S solute at the (10-12)[1-210] STGB in hcp Ru (taking the place of ruthenium atoms, 2.92 solute atoms per square nanometre) was studied in DFT-r2SCAN, where its minimum S–Ru separation equals 2.35 Å, its Bader-analysis charge state of the sulfur solute (negative = electrons gained) equals -0.56 e and its Δδ_n (normal expansion, relative to clean GB) equals -0.08 Å.